Computed values

a lone F adatom on free-standing phosphorene-like (puckered) monolayer GeSe was studied in HSE06 (remark: not checked against measurements), where its formation energy when neutral (from F2 gas) equals -2.31 eV.
Ga on Mo's site in free-standing monolayer 2H-MoTe2 was studied in rev-vdW-DF2 (remark: not checked against measurements), where its formation energy when neutral (from solid Ga and bcc Mo) equals 2.93 eV.
Y_B defect in a freestanding h-BN monolayer was studied in rev-vdW-DF2 (remark: depends on the cell's size; not checked against measurements), where its formation energy when neutral (from hcp Y and α-B) equals 2.69 eV.
Within rev-vdW-DF2, Sb substituting for Se in free-standing monolayer GaSe (remark: not checked against measurements) is found to have a formation energy when neutral (from solid Sb and solid Se) of 2.16 eV.
Within HSE06, an adatom of F on the S face on free-standing monolayer WSSe (Janus 2H) (remark: not checked against measurements) is found to have a formation energy when neutral (from F2 gas) of -0.24 eV.
S_Se–V_Se complex with both defects in the same Se plane of free-standing monolayer 2H-WSe2 was studied in r2SCAN+rVV10 (remark: a lower bound, as the guest's own compounds aren't counted; not checked against measurements), where its formation energy when neutral (W-rich, with S from α-S) equals 0.83 eV and its formation energy when neutral (Se-rich, with S from α-S) equals 2.45 eV.
WS2 (2H, freestanding monolayer, 4% biaxial tension) with P in place of one S atom was studied in HSE06 (remark: not checked against measurements), where its formation energy when neutral (from black P and α-S) equals 1.83 eV.
free-standing 2H-MoSe2 monolayer with Nb at the Se site was studied in HSE06 (remark: a lower bound, as the guest's own compounds aren't counted; not checked against measurements), where its formation energy when neutral (Mo-rich, with Nb from bcc Nb) equals 2.75 eV and its formation energy when neutral (Se-rich, with Nb from bcc Nb) equals 3.91 eV.